Simulation summary

gas-phase dissociative ionization e⁻ + SnH3Et → SnH3⁺ + C2H5 + 2 e⁻; B2GP-PLYP-D3(BJ)//ωB97X-D3(BJ) (remark: not checked against measurements); 0 K thermochemical threshold energy: 10.28 eV
gas-phase dissociative ionization e⁻ + NiH(acac) → NiH⁺ + acac + 2 e⁻, acac: acetylacetonato; ωB97M-V//ωB97X-D3(BJ) (remark: not checked against measurements); 0 K thermochemical threshold energy: 12.03 eV
gas-phase ion-pair formation e⁻ + RhMeF → RhMe⁺ + F⁻ + e⁻; B2GP-PLYP-D3(BJ)//ωB97X-D3(BJ) (remark: not checked against measurements; spin-contaminated); 0 K thermochemical threshold energy: 8.43 eV
the gas-phase ion-pair formation e⁻ + PMe2(NHMe) → PMe(NHMe)⁺ + CH3⁻ + e⁻; PBE0-D3(BJ)//ωB97X-D3(BJ) (remark: not checked against measurements); 0 K thermochemical threshold energy: 9.42 eV
the gas-phase dissociative electron attachment e⁻ + CF3OCF=CF2 → CF2CFO⁻ + CF3, parent molecule: perfluoro(methyl vinyl ether); CCSD(T)//ωB97X-D3(BJ) (remark: not checked against measurements); 0 K thermochemical threshold energy: 0.35 eV
the gas-phase dissociative electron attachment e⁻ + SiF3(SH) → SiF2(SH) + F⁻; CCSD(T)//ωB97X-D3(BJ) (remark: not checked against measurements); 0 K thermochemical threshold energy: 3.59 eV
the gas-phase dissociative ionization e⁻ + TaClBr → TaCl⁺ + Br + 2 e⁻; r2SCAN-D4//ωB97X-D3(BJ) (remark: not checked against measurements; a ground state's spin is unsure); 0 K thermochemical threshold energy: 11.96 eV
dissociative electron capture by Lu(OH) to form Lu + OH⁻ in the gas phase; CCSD(T)//ωB97X-D3(BJ) (remark: not checked against measurements; an atom's spin-orbit lowering may be too small); 0 K thermochemical threshold energy: 4.28 eV